DFT results

Q: What does PBEsol give for the (1 0 1) surface of Sc3Ir2Ni (#123) (thickness t = 9.0 Å)?
A: The WF is 3.44 eV.

Q: What does r2SCAN+rVV10 give for the (10-10) surface of La3Pt2NiSn3 (#189) (thickness t = 19.7 Å)?
A: The WF is 2.86 eV.

Q: What does BLYP give for the (1 1 0) surface of Nb2WCrC2 (#99) (thickness t = 11.1 Å)?
A: The WF is 3.90 eV.

Q: What does HSE06 give for the (10-10) surface of TiPdSi (P-62m) (14.7 Å film)?
A: The WF is 4.39 eV.

Q: What does LDA give for the (10-10) surface of CuIn6Sb2 (P-62m) (13.6 Å film)?
A: The WF is 4.17 eV.

Task: estimate the PBEsol result for the (1 1 0) surface of TiNi3Zn2 (#123) (thickness t = 7.7 Å).
Answer: WF 4.39 eV

Q: What does PBEsol give for the (1 1 0) surface of Ag3Cu2 (#139) (thickness t = 7.9 Å)?
A: The WF is 4.48 eV.

Q: What does rVV10 give for a sheet of NbMo4SSe9 (Cm) (1 layer) (remark: doubtful)?
A: The WF is 5.54 eV.